DFT results

compound  symmetry  case  theory  remark  calculated direct band gap [eV]
tetragonal SnHfPb₂O₆  No. 123  -  DFT-LDA  -  2.425
HfSeTe  -  atomically thin sheet, +3.6% in-plane biaxial strain  GGA-PBEsol  doubtful: the gap is so narrow that the bands may be crossed or inverted  0.160
hexagonal Al₂SeS  No. 187  fixed Ga₂SeS cell  GW (G₀W₀@PBE)  -  3.210
trigonal Al₂YScO₆  No. 164  P = 5 GPa  HSE  -  5.980
trigonal Ge₂Sc₂Te₅  No. 164  under biaxial strain of +2% in the (0001) plane, other dimensions fixed  HSE  -  1.123
rhombohedral GeSb₂S₄  No. 160  under biaxial strain of +1.5% in the (0001) plane, other dimensions fixed  rev-vdW-DF2  -  0.213
orthorhombic HfGeSi₂O₈  No. 47  -  HSE06@PBE  -  3.495
MgZnSe2  P3m1  -  AM05  -  1.637